α-PbO [P4/nmm], +0.75% biaxial strain in the (001) plane by LDA (remark: without LO-TO splitting) → ω_max(Γ) 422 cm⁻¹
HfZr2NbO8 [Amm2] by PBE → formation energy per atom -3.10 eV atom⁻¹
Cd4YSbO4 [P4/mmm, No. 123], under an applied pressure of 2.5 GPa by PET-OMAD-S (machine-learned potential) (remark: without LO-TO splitting) → ω_max(Γ) 457 cm⁻¹
Ni5PdGeSi5 [Pmm2, No. 25] by MACE-MPA-0 (machine-learned potential) (remark: doubtful) → volume per atom 12.3 Å3/atom
CoPdNi2Si8 [Cm] by PBEsol → calculated band gap 0.00 eV
ZrSiC2 [P63mc, No. 186], under biaxial strain of +2% in the (0001) plane by PBEsol → frequency of the lowest Γ-point optical mode (negative values denote imaginary frequencies) 34.35 cm⁻¹
W2NbHfO8 [C2/m, No. 12] by PBE → formation energy per atom -2.33 eV atom⁻¹
Ba3ICl5, isolated sheet, same cell size and shape as Pb3ICl5 by HSE06@PBE (remark: doubtful) → IP 8.13 eV
Zr2BiNaO6 [R3, No. 146], under biaxial strain of +1% in the (10-10) plane by MACE-MPA-0+D3(BJ) (machine-learned potential) → volume per atom 14.1 Å3/atom
Sn2ZnCdO6 [R3, No. 146] by PBEsol → calculated band gap 1.19 eV
VTiCN [R3m, No. 160] by PET-OMAD-S (machine-learned potential) → volume per atom 9.1 Å3/atom
BiSbI6, isolated sheet by PBEsol → IP 6.22 eV